crystal	space group	theory	remark	result
C10H11CoNO8	P2_1, #4	r2SCAN+rVV10	-	calculated band gap 1.62 eV
AgCdF6	P-1, #2	r2SCAN	Some of its fitted couplings may be false, so none of these values can be relied on	Curie Weiss temperature -14 K